Calculated properties

compound & space group & functional & result \\
\hline
hexagonal Zr$_4$C$_3$N & P6$_3$/mmc, #194 & r²SCAN & net spin moment 0.00 Bohr magnetons per atom \\
rhombohedral LiCuMn$_2$O$_6$ & R3, #146 & r²SCAN & max. atomic moment 2.40 μ_B; magnetization 0.51 T \\
orthorhombic AgAu$_2$I$_3$ & Cmc2$_1$, #36 & r2SCAN+rVV10 & K$_0$ 18 GPa \\
orthorhombic Rb$_2$BeTiO$_4$ & C222$_1$, #20 & r²SCAN & net spin moment 0.00 Bohr magnetons per atom \\
Sn2OTe & P21/m & r2SCAN+rVV10 & calculated density 6.39 g/cm^3; E$_{compound}$ − E$_{competing}$ phases 129 meV per atom; E$_{coh}$ 3.82 eV atom⁻¹ \\
trigonal ordered Cs$_{0.25}$Rb$_{0.5}$K$_{0.25}$S & P31m, #157 & HSE & theoretical E$_g$ (direct) 2.67 eV \\
orthorhombic ScMgGe & Pnma, #62 & r²SCAN & E$_f$ -0.61 eV atom⁻¹ \\
tetragonal LiNiSn & P4/nmm, #129 & r²SCAN & E$_f$ -0.22 eV atom⁻¹ \\
trigonal Sb$_2$Te$_2$S & P$\bar{3}$m1, #164 & HSE & theoretical E$_g$ (direct) 0.54 eV \\
hexagonal RaIBr & P$\bar{6}$2m, #189 & r2SCAN+rVV10 & volume 39.2 Å³ per atom \\
KCO2F & Cm & PBE0 & theoretical E$_g$ (direct) 7.88 eV; calculated density 2.09 g/cm^3; E$_{compound}$ − E$_{competing}$ phases 22 meV per atom \\
CsCu2AsO4 & I4/mcm & r²SCAN & volume 20.9 Å³ per atom \\
rhombohedral CaAgBr$_3$ & R$\bar{3}$m, #166 & optB86b-vdW & calculated density 4.26 g/cm^3; E$_{compound}$ − E$_{competing}$ phases 21 meV per atom \\
tetragonal RbLi2F3 & I4/mmm, No. 139 & r2SCAN0 & volume 11.9 Å³ per atom \\
triclinic W$_3$O$_4$Cl$_8$ & P1, #1 & r2SCAN+rVV10 & net spin moment 0.00 Bohr magnetons per atom \\
orthorhombic TiTcSi & Pnma, #62 & r²SCAN & calculated density 6.66 g/cm^3; E$_{compound}$ − E$_{competing}$ phases 156 meV per atom; E$_{coh}$ 5.95 eV atom⁻¹; D(E$_F$) 0.55 per eV per atom \\